Calculated properties

formula & symmetry & system & theory & average outward displacement of the defect's nearest neighbors [Å] & max. displacement of host atoms [Å] \\
\hline
FeMg$_{2}$O$_{4}$ & Fddd, no. 70 & neutral Mg vacancy (VMg), 28-atom simulation cell & r2SCAN & 0.151 & 0.209 \\